Q: What does HLE17 give for Pb3MgS3Se (space group R3m)?
A: The hole mass (harmonic mean over directions) is 0.282 m_e.